formula  space group  system  method  remark  result
Sr2Ca2SbBiO  I4mm  +2% uniaxial strain along [001]  r2SCAN+D4+SOC  -  energy relative to the unstrained cell 2.466 meV/atom; uniaxial stress, positive in tension 1.363 GPa
orthorhombic Al4InP3As2  Imm2  -3.6% biaxial strain in the (001) plane  LDA  -  energy relative to the unstrained cell 22.39 meV/atom; mean in-plane stress, positive in tension -4.752 GPa
half-Heusler FeVSb  -  +0.5% uniaxial strain along [001]  r2SCAN  -  energy relative to the unstrained cell 0.308 meV/atom; uniaxial stress, positive in tension 1.274 GPa
monoclinic PtCl3I  C2/m  +2.4% biaxial strain in the (001) plane, other dimensions held  PET-MAD-S 1.6+D3(BJ) (machine-learned potential)  doubtful  energy relative to the unstrained cell 6.515 meV/atom; mean in-plane stress, positive in tension 1.675 GPa
ZnTe  -  +6.75% shear strain between [001] and [110]  r2SCAN  -  energy relative to the unstrained cell 13.69 meV/atom; shear stress 2.273 GPa
hexagonal BN  -  +2.4% biaxial strain in the (0001) plane  r2SCAN+rVV10  -  energy relative to the unstrained cell 33.17 meV/atom; mean in-plane stress, positive in tension 24.36 GPa
monoclinic Mg2BrI3  Pm  +1.5% uniaxial strain along [010]  MACE-MPA-0+D3(BJ) (machine-learned potential)  -  energy relative to the unstrained cell 1.012 meV/atom; uniaxial stress, positive in tension 0.652 GPa
Zn4SSe3  I-42m  +2% uniaxial strain along [001], other dimensions held  LDA  -  energy relative to the unstrained cell 2.577 meV/atom; uniaxial stress, positive in tension 1.909 GPa
monoclinic GaAlSc2N4  C2/m  +2.4% biaxial strain in the (001) plane  r2SCAN  -  energy relative to the unstrained cell 12.52 meV/atom; mean in-plane stress, positive in tension 7.702 GPa
trigonal HgSe  P3221  -2.25% uniaxial strain along [1-100]  r2SCAN  -  energy relative to the unstrained cell 0.815 meV/atom; uniaxial stress, positive in tension -0.421 GPa
wurtzite CdS  P63mc  +4.5% biaxial strain in the (0001) plane, other dimensions held  PBEsol+D3  -  energy relative to the unstrained cell 42.58 meV/atom; mean in-plane stress, positive in tension 5.641 GPa
monoclinic VCa2AsO7  Cm  -0.5% uniaxial strain along [100]  PET-MAD-S 1.6 (machine-learned potential)  -  energy relative to the unstrained cell 0.123 meV/atom; uniaxial stress, positive in tension -0.532 GPa
orthorhombic Al3BP3As  Pmm2  +0.75% biaxial strain in the (001) plane  MACE-MPA-0 (machine-learned potential)  -  energy relative to the unstrained cell 0.753 meV/atom; mean in-plane stress, positive in tension 0.847 GPa
orthorhombic HfSr2O4  Pbam  +3% biaxial strain in the (001) plane  PET-OMat-S (machine-learned potential)  -  energy relative to the unstrained cell 18.87 meV/atom; mean in-plane stress, positive in tension 6.326 GPa
3R-MoSe2  -  +2.4% biaxial strain in the (0001) plane  GFN1-xTB (tight binding)  doubtful: it relaxed to a cell whose proportions differ from the given one's by over 8%  energy relative to the unstrained cell 11.00 meV/atom; mean in-plane stress, positive in tension 3.497 GPa
NiAgCu3  Imm2  +3% biaxial strain in the (001) plane  EAM (force field)  -  energy relative to the unstrained cell 8.343 meV/atom; mean in-plane stress, positive in tension 3.352 GPa
rhombohedral HfSi5C6  R3  -3% biaxial strain in the (0001) plane  CHGNet 0.3.0 (machine-learned potential)  -  energy relative to the unstrained cell 19.83 meV/atom; mean in-plane stress, positive in tension -8.877 GPa
tetragonal SnGeSi6  P-42m  -2.4% biaxial strain in the (001) plane  PET-OMAD-S (machine-learned potential)  -  energy relative to the unstrained cell 9.886 meV/atom; mean in-plane stress, positive in tension -3.113 GPa
SiO2  P6322  +0.8% uniaxial strain along [0001]  Vashishta (force field)  -  energy relative to the unstrained cell 0.213 meV/atom; uniaxial stress, positive in tension 0.602 GPa
φ-In2Ag  I4/mcm  -4.5% biaxial strain in the (110) plane  r2SCAN  doubtful  energy relative to the unstrained cell 17.33 meV/atom
BC8 Si  -  +1.5% biaxial strain in the (110) plane, other dimensions held  PET-OMat-S (machine-learned potential)  -  energy relative to the unstrained cell 5.125 meV/atom; mean in-plane stress, positive in tension 2.892 GPa
MgCd4Te5  I-4m2  -3% biaxial strain in the (001) plane  PET-OMat-S (machine-learned potential)  -  energy relative to the unstrained cell 7.635 meV/atom; mean in-plane stress, positive in tension -1.169 GPa
orthorhombic Ba4SSe3  Cmmm  +2.4% biaxial strain in the (100) plane, other dimensions held  PBEsol  -  energy relative to the unstrained cell 11.35 meV/atom; mean in-plane stress, positive in tension 2.094 GPa
rhombohedral CsBrF6  R-3m  +2.25% biaxial strain in the (11-20) plane, other dimensions held  PET-OMat-S+D3(BJ) (machine-learned potential)  -  energy relative to the unstrained cell 1.533 meV/atom; mean in-plane stress, positive in tension 0.500 GPa